crystal & symmetry & system & functional & remark & E_form [eV] \\
\hline
PbSnSSe & P2₁/m & neutral Sn vacancy, 32-atom cell, from the pure elements & DFT (PBEsol) & - & 1.29 \\
CsFeMo₂O₈ & P3̄ & neutral Cu interstitial, 36-atom cell, from the pure elements & r²SCAN+rVV10 & not the ground state & 1.01 \\
ScTiSnN & P6₃mc & neutral Ti vacancy, 32-atom cell, from the pure elements & DFT (PBEsol) & - & 2.74 \\
RuOsTe₄ & P2/m & neutral Os interstitial, 24-atom cell, from the pure elements & BEEF-vdW & doubtful: it includes the strain energy of another functional's geometry & 3.31 \\
SnSi₁₁ & C222 & neutral Sn on the Si site (site 5 of 5), 24-atom cell, Sn-rich & AM05 & - & 0.72 \\
HgZn₄STe₄ & Cm & neutral Zn interstitial, 30-atom cell, from the pure elements & HSE06 hybrid DFT & doubtful: it includes the strain energy of another functional's geometry & 1.71 \\
Sc₉Al₃N₂ & P3̄m1 & neutral Sc vacancy (14-fold site), 28-atom cell, from the pure elements & r2SCAN meta-GGA & - & 2.56 \\
BaSi2 & P4332 & neutral Ag interstitial, 48-atom cell, Ba-rich & DFT (PBEsol) & - & 2.19 \\
Ca₂MnPd₉ & P4/mmm & neutral Pd on the Ca site, 24-atom cell, from the pure elements & SCAN+rVV10 & doubtful: it includes the strain energy of another functional's geometry & 2.09 \\
Y₈CTe₃S₃ & R3̄m & neutral Y vacancy (5-fold site), 30-atom cell, from the pure elements & r2SCAN meta-GGA & - & 1.89 \\
Mg₃IrCu₂ & P3̄m1 & neutral Mg vacancy (next to 7 Cu, 1 Ir and 6 Mg), 48-atom cell, from the pure elements & rev-vdW-DF2 & doubtful: it includes the strain energy of another functional's geometry & 1.32 \\
TaNb₁₄Ir & Cmmm & neutral Nb vacancy (site 6 of 6), 32-atom cell, from the pure elements & PET-MAD-S 1.6 (machine-learned potential) & - & 2.68 \\
Mo₂RhPt & Pmm2 & neutral Pt vacancy, 32-atom cell, from the pure elements & mBEEF & doubtful: it includes the strain energy of another functional's geometry & 4.07 \\
Sc2Fe3Ir & R-3m & neutral Sc-on-Fe antisite, 24-atom cell, from the pure elements & r2SCAN meta-GGA & - & 1.01 \\
GeSi₁₁ & R3 & neutral H interstitial, 48-atom cell, Si-rich & r2SCAN meta-GGA & - & 1.70 \\
BaMg₉Al₃ & P1̄ & neutral Al vacancy (next to 2 Al and 8 Mg), 26-atom cell, from the pure elements & r²SCAN+SOC & doubtful: it includes the strain energy of another functional's geometry & 0.92 \\
Sc₂Co₃Si & P6₃/mmc & neutral Co on the Sc site, 36-atom cell, from the pure elements & SevenNet-0 (machine-learned potential) & - & 1.58 \\
Mg₃Pt₁₂Bi & P4/mmm & neutral Pt vacancy (site 5 of 5), 32-atom cell, from the pure elements & BLYP & doubtful: it includes the strain energy of another functional's geometry & -0.38 \\
SrPb2O2Cl2 & C2/m & neutral O vacancy, 28-atom cell, from the pure elements & DFT (PBEsol) & doubtful: it includes the strain energy of another functional's geometry & 3.76 \\
Ta₃NbV₂C₆ & P4mm & neutral vanadium vacancy (site 2 of 2), 48-atom cell, from the pure elements & r2SCAN meta-GGA & - & 4.06 \\
CaIn₂Bi & P4/mmm & neutral Ca interstitial, 32-atom cell, from the pure elements & vdW-DF-C09 & doubtful: it includes the strain energy of another functional's geometry & 0.38 \\
Ti3In & Fm-3m & neutral In vacancy, 32-atom cell, Ti-rich & PET-OMat-S (machine-learned potential) & - & 2.06 \\
LiRuBi₂O₆ & P2₁/c & neutral O vacancy (4-fold site), 40-atom cell, from the pure elements & vdW-DF-cx & not the ground state; doubtful: it includes the strain energy of another functional's geometry & 3.27 \\
Rh2Au3Zn4 & P-3m1 & neutral Au vacancy (next to 3 Au, 4 Rh and 7 Zn), 36-atom cell, from the pure elements & r²SCAN+SOC & doubtful: it includes the strain energy of another functional's geometry & 0.80 \\